First-principles data

Cu$_{2}$GeTeSe$_{2}$ (Cmc2$_{1}$, no. 36), gap: G0W0, wavelength: 248, thickness: 500 / r2SCAN+rVV10 / calculated Kane energy of the transition across the least direct gap: 4.10 eV
NbMnPd6 (P4/mmm) / DFT (r2SCAN) / volume: 15.2 Å³ per atom
ScZnAl$_{2}$ (P4/mmm, no. 123) / DFT (r2SCAN) / magnetic moment: 0.00 μB per atom
Ta$_{2}$Se (P4/nmm, no. 129) / rev-vdW-DF2 / density: 12.92 g/cm³ / energy above competing phases: -10 meV/atom / states at Fermi level: 0.65 per eV per atom
chalcopyrite AGSe, carriers: holes, per-atom: 0.1 / DFT-PBEsol / superconducting temperature with 0.1 holes per atom: 0.1 K / superconducting temperature by anisotropic theory with 0.1 holes per atom: 0.2 K / electron-phonon coupling λ with 0.1 holes per atom: 0.35 / logarithmic mean energy of the phonons that couple with 0.1 holes per atom: 8.8 meV
NaBi5Ta4O18 (Cm) / DFT (r2SCAN) / volume: 13.5 Å³ per atom
zinc thioaluminate (P$\bar{3}$m1, no. 164) / HSE06+D3 / calculated least direct gap: 2.00 eV / density: 3.04 g/cm³ / energy above competing phases: 192 meV/atom; vs measured: ZnAl2S4 (wurtzite, P63mc): density = 2.727 g/cm³ (calculated from lattice parameters)
Ho$_{2}$Ni$_{2}$Cd$_{3}$ (Cmmm, no. 65) / DFT (r2SCAN) / volume: 20.1 Å³ per atom
Zr$_{5}$Cu$_{6}$ (151) surface (Cmmm, no. 65) / DFT (r2SCAN) / surface energy: 1.73 J/m²
CuAsTe (Pnma, no. 62) / vdW-DF3-opt2 / formation energy: -0.01 eV per atom
SrMn$_{3}$Al$_{9}$ (C2/m, no. 12) / DFT (r2SCAN) / bulk modulus: 78 GPa
HgBeSe$_{2}$ (I$\bar{4}$2d, no. 122) / derived from AMSET without the carriers' screening of phonons (r2SCAN's bands fitted to HSE06's, with spin-orbit coupling), and from the phonons' Boltzmann equation (r2SCAN) / peak figure of merit with holes at 600 K for the lattice scaled from 300 K: 0.45